Simulation summary

| crystal | symmetry | case | functional | remark | result |
|---|---|---|---|---|---|
| 2H-aluminum nitride | - | S-for-N substitution, charge 0, spin 1/2, about Cs symmetry, nucleus: N with 4 Al at 1.85 to 1.90 Å, 3.29 Å from the atom with the most spin | DD-PBE0 on HSE06 geometries | - | ¹⁴N isotropic hyperfine coupling constant 31.7 MHz; nitrogen-14 anisotropic hyperfine parameter (A∥ − a)/2 2.03 MHz; ¹⁴N NQCC -0.21 MHz; Voronoi spin population of the atom 0.058 electrons |
| hexagonal boron nitride | - | Al-for-B substitution paired with a N-on-B antisite defect, at the measured lattice, charge -1, spin 1/2, about C1 symmetry, nucleus: N with 2 B at 1.41 to 1.42 Å and 1 Al at 1.80 Å, 3.6 Å from the atom with the most spin | DD-PBE0 on HSE06 geometries | this charge is never the stable one; a lower, rearranged state exists | ¹⁴N isotropic hyperfine coupling constant 3.76 MHz; nitrogen-14 anisotropic hyperfine parameter (A∥ − a)/2 0.53 MHz; ¹⁴N NQCC -1.77 MHz; Voronoi spin population of the atom 0.009 electrons |
| wurtzite GaN | P63mc | Pd on Ga's site, charge -1, spin 1, about Cs symmetry, nucleus: N with 3 Ga at 1.91 Å and 1 Pd at 2.14 Å, 2.14 Å from the atom with the most spin | hybrid DFT (HSE06) | - | ¹⁴N isotropic hyperfine coupling constant 17.3 MHz; nitrogen-14 anisotropic hyperfine parameter (A∥ − a)/2 4.80 MHz; ¹⁴N NQCC 0.29 MHz; nuclear quadrupole coupling asymmetry η 0.32; Voronoi spin population of the atom 0.206 electrons; site-projected net spin of s character (PAW sphere) 0.014 electrons |